Simulation summary

## AlN2P in Pmma, orthorhombic
rev-vdW-DF2 results
theoretical density: 3.048 g/cm3
nearest-neighbor distance averaged over all atoms: 1.742 Å
lattice constant a: 5.685 Å
unit cell dimension b: 3.312 Å
c lattice constant: 4.975 Å
mean distance between the phosphorus site and the 3 closest atoms: 1.737 Å

## CoNiSn2 in Pnnm, orthorhombic
GGA-PBE results
theoretical density: 8.480 g/cm3
nearest-neighbor distance averaged over all atoms: 2.594 Å
lattice constant a: 5.167 Å
unit cell dimension b: 6.879 Å
c lattice constant: 3.912 Å
mean distance between the tin site and the 8 closest atoms: 2.819 Å

## NiCuAl6 in P-6m2
LDA results
theoretical density: 4.061 g/cm3
nearest-neighbor distance averaged over all atoms: 2.445 Å
lattice constant a: 4.205 Å
c lattice constant: 7.586 Å
mean distance between the nickel site and the 11 closest atoms: 2.611 Å

## Bi2Ga2Al2S9 in Pbam
GGA-PBEsol results
theoretical density: 4.372 g/cm3
nearest-neighbor distance averaged over all atoms: 2.334 Å
lattice constant a: 9.365 Å
unit cell dimension b: 10.34 Å
c lattice constant: 7.057 Å
average S-site bond length (first coordination sphere): 2.413 Å

## OPb in Cmce, orthorhombic
rev-vdW-DF2 results
theoretical density: 9.721 g/cm3
nearest-neighbor distance averaged over all atoms: 2.253 Å
lattice constant a: 4.935 Å
unit cell dimension b: 5.140 Å
c lattice constant: 12.02 Å
mean distance between the lead site and the 4 closest atoms: 2.423 Å
measured: OPb (litharge, P4/nmm): density 9.14 g/cm³ (printed as specific gravity)

## Co2Rh in C2/m, monoclinic
GGA-PBE results
theoretical density: 10.00 g/cm3
nearest-neighbor distance averaged over all atoms: 2.530 Å
lattice constant a: 11.10 Å
unit cell dimension b: 2.616 Å
c lattice constant: 5.185 Å
angle β between the conventional lattice vectors a and c: 103.1 deg

## alpha-cristobalite O2Si in P41212, tetragonal
LDA results
theoretical density: 2.359 g/cm3
nearest-neighbor distance averaged over all atoms: 1.613 Å
lattice constant a: 4.957 Å
c lattice constant: 6.885 Å
minimum distance from Si to any other atom: 1.613 Å
measured: density 2.3 g/cm³ (cristobalite, tetragonal), a = 4.971, c = 6.918 Å (tetragonal)

## Cd2H2O5Si in Imm2, orthorhombic
r²SCAN results
theoretical density: 3.964 g/cm3
nearest-neighbor distance averaged over all atoms: 1.504 Å
lattice constant a: 8.918 Å
unit cell dimension b: 11.68 Å
c lattice constant: 5.388 Å
mean distance between the cadmium site and the 4 closest atoms: 2.177 Å

## Al2PbZr in Pmm2, orthorhombic
GGA-PBE results
theoretical density: 6.846 g/cm3
nearest-neighbor distance averaged over all atoms: 2.963 Å
lattice constant a: 3.142 Å
unit cell dimension b: 5.129 Å
c lattice constant: 5.304 Å
mean distance between the lead site and the 12 closest atoms: 3.138 Å

## HfO4Sn in P21/m, monoclinic
GGA-PBEsol results
theoretical density: 8.637 g/cm3
nearest-neighbor distance averaged over all atoms: 2.040 Å
lattice constant a: 5.440 Å
unit cell dimension b: 3.454 Å
c lattice constant: 7.530 Å
angle β between the conventional lattice vectors a and c: 101.0 deg

## rock salt InSe in Fm-3m, cubic
PBE+D3(BJ) results
theoretical density: 6.510 g/cm3
nearest-neighbor distance averaged over all atoms: 2.913 Å
lattice constant a: 5.826 Å
minimum distance from In to any other atom: 2.913 Å
measured: InSe (phase not stated): density 5.55 g/cm³

## BiK2O6Ta in P4/mmm, tetragonal
GGA-PBE results
theoretical density: 6.595 g/cm3
nearest-neighbor distance averaged over all atoms: 2.204 Å
lattice constant a: 4.135 Å
c lattice constant: 8.306 Å
mean distance between the bismuth site and the 6 closest atoms: 2.107 Å

## GePd2Pt2Sn in Pmmm, orthorhombic
GGA-PBEsol results
theoretical density: 12.49 g/cm3
nearest-neighbor distance averaged over all atoms: 2.533 Å
lattice constant a: 3.941 Å
unit cell dimension b: 3.980 Å
c lattice constant: 6.733 Å
mean distance between the tin site and the 8 closest atoms: 2.704 Å

## Zr2TiVSi8 in P2
GGA-PBEsol results
theoretical density: 4.758 g/cm3
nearest-neighbor distance averaged over all atoms: 2.534 Å
lattice constant a: 4.839 Å
unit cell dimension b: 8.649 Å
c lattice constant: 4.840 Å
angle β between the conventional lattice vectors a and c: 119.3 deg

## Bi3GeS7Sb in P3m1, trigonal
r²SCAN+rVV10 results
theoretical density: 5.864 g/cm3
nearest-neighbor distance averaged over all atoms: 2.727 Å
lattice constant a: 3.957 Å
c lattice constant: 21.84 Å
average S-site bond length (first coordination sphere): 2.809 Å

## MoP in P63/mmc
GGA-PBEsol results
theoretical density: 7.450 g/cm3
nearest-neighbor distance averaged over all atoms: 2.442 Å
lattice constant a: 3.195 Å
c lattice constant: 6.399 Å
mean distance between the phosphorus site and the 6 closest atoms: 2.442 Å
measured: MoP (P-6m2): density 7.5 g/cm³

## HgIn4O8Zn in F-43m, cubic
GGA-PBE results
theoretical density: 7.171 g/cm3
nearest-neighbor distance averaged over all atoms: 2.165 Å
lattice constant a: 9.245 Å
mean distance between the mercury site and the 4 closest atoms: 2.244 Å

## Hf2Si3C4Ge in R3m
rev-vdW-DF2 results
theoretical density: 6.825 g/cm3
nearest-neighbor distance averaged over all atoms: 2.004 Å
lattice constant a: 3.192 Å
c lattice constant: 46.49 Å
average Hf-site bond length (first coordination sphere): 2.125 Å

## In2OTe in R-3m, rhombohedral
r²SCAN results
theoretical density: 7.260 g/cm3
nearest-neighbor distance averaged over all atoms: 2.678 Å
lattice constant a: 3.944 Å
c lattice constant: 19.01 Å
mean distance between the oxygen site and the 6 closest atoms: 2.560 Å

## ordered GeS1.5Se0.5 in P3m1, trigonal
rev-vdW-DF2 results
theoretical density: 4.310 g/cm3
nearest-neighbor distance averaged over all atoms: 2.459 Å
lattice constant a: 3.476 Å
c lattice constant: 11.80 Å
mean distance between the germanium site and the 6 closest atoms: 2.468 Å

## Re2Se7TeW2 in Pm, monoclinic
r²SCAN+D3(BJ) results
theoretical density: 9.393 g/cm3
nearest-neighbor distance averaged over all atoms: 2.531 Å
lattice constant a: 5.774 Å
unit cell dimension b: 3.278 Å
c lattice constant: 13.27 Å
angle β between the conventional lattice vectors a and c: 90.27 deg

## ordered Sn0.5Ge0.5O2 in Cc, monoclinic
GGA-PBE results
theoretical density: 3.120 g/cm3
nearest-neighbor distance averaged over all atoms: 1.823 Å
lattice constant a: 12.63 Å
unit cell dimension b: 8.991 Å
c lattice constant: 5.228 Å
angle β between the conventional lattice vectors a and c: 113.7 deg

## HfN3TiW in P3m1, trigonal
GGA-PBEsol results
theoretical density: 12.28 g/cm3
nearest-neighbor distance averaged over all atoms: 2.154 Å
lattice constant a: 3.056 Å
c lattice constant: 7.561 Å
mean distance between the tungsten site and the 6 closest atoms: 2.166 Å

## Te2Ti in P63/mmc, hexagonal
rev-vdW-DF2 results
theoretical density: 6.115 g/cm3
nearest-neighbor distance averaged over all atoms: 2.791 Å
lattice constant a: 3.734 Å
c lattice constant: 13.63 Å
mean distance between the titanium site and the 6 closest atoms: 2.791 Å
measured: Te2Ti (P-3m1): density 6.24 g/cm³

## ordered Sc0.5Al0.5N in P2/m, monoclinic
GGA-PBEsol results
theoretical density: 4.232 g/cm3
nearest-neighbor distance averaged over all atoms: 2.103 Å
lattice constant a: 5.236 Å
unit cell dimension b: 3.031 Å
c lattice constant: 10.03 Å
angle β between the conventional lattice vectors a and c: 99.91 deg

## Na3PS2Se2 in P21, monoclinic
GGA-PBEsol results
theoretical density: 2.997 g/cm3
nearest-neighbor distance averaged over all atoms: 2.404 Å
lattice constant a: 7.077 Å
unit cell dimension b: 7.058 Å
c lattice constant: 7.149 Å
angle β between the conventional lattice vectors a and c: 91.91 deg

## MnFePt2 in P4/mmm
GGA-PBE results
remark: not the ground state
theoretical density: 14.35 g/cm3
nearest-neighbor distance averaged over all atoms: 2.695 Å
lattice constant a: 2.804 Å
c lattice constant: 7.374 Å
mean distance between the platinum site and the 12 closest atoms: 2.740 Å

## Ge2Si2WZr3 in Pm, monoclinic
r²SCAN results
theoretical density: 7.938 g/cm3
nearest-neighbor distance averaged over all atoms: 2.583 Å
lattice constant a: 5.241 Å
unit cell dimension b: 3.760 Å
c lattice constant: 7.442 Å
angle β between the conventional lattice vectors a and c: 109.9 deg

## InAs in C2/m
GGA-PBEsol results
theoretical density: 7.193 g/cm3
nearest-neighbor distance averaged over all atoms: 2.984 Å
lattice constant a: 4.687 Å
unit cell dimension b: 3.696 Å
c lattice constant: 5.080 Å
angle β between the conventional lattice vectors a and c: 95.39 deg
measured: InAs (phase not stated): density 5.67 g/cm³ (single crystal, 4 K)

## ordered In0.25Al0.75Sb in Amm2, orthorhombic
GGA-PBE results
theoretical density: 4.473 g/cm3
nearest-neighbor distance averaged over all atoms: 2.716 Å
lattice constant a: 4.477 Å
unit cell dimension b: 8.952 Å
c lattice constant: 12.65 Å
mean distance between the antimony site and the 4 closest atoms: 2.741 Å

## Al2Ge2Te5 in P-3m1, trigonal
rev-vdW-DF2 results
theoretical density: 5.686 g/cm3
nearest-neighbor distance averaged over all atoms: 2.859 Å
lattice constant a: 4.100 Å
c lattice constant: 16.80 Å
mean distance between the aluminum site and the 6 closest atoms: 2.867 Å

## Ga5Al3Te8 in P3m1
PBE+D3(BJ) results
theoretical density: 5.011 g/cm3
nearest-neighbor distance averaged over all atoms: 2.573 Å
lattice constant a: 4.070 Å
c lattice constant: 33.50 Å
mean distance between the tellurium site and the 3 closest atoms: 2.679 Å